S vacancy in P2TeS6 (R3) (site 9b at 0 0.68 0.14) was studied in DD-RSH-CAM (remark: further charges may be stable; From another starting structure this defect rearranged the whole cell, so a lower form exists, its energies are upper limits, and its levels may be wrong), where its (2+/0) thermodynamic transition level above the valence band edge equals 0.44 eV, its (2+/0) thermodynamic transition level below the conduction band edge equals 1.76 eV, its (0/2−) thermodynamic transition level above the valence band edge equals 1.11 eV and its (0/2−) thermodynamic transition level below the conduction band edge equals 1.09 eV.